Calculated properties

We ran RPBE//rev-vdW-DF2 on the reaction Ru(acac)2(CO)2* + O* → Ru(acac)(CO)2* + CH3C(O)2CHC(CH3)O* on Ru(10-15) (acac: acetylacetonate) (remark: the barrier may be far too high, as the path may not begin at the reactant's lowest pose; DFT didn't follow the whole path) and found that its Ea relative to separately adsorbed reactants is 2.36 eV.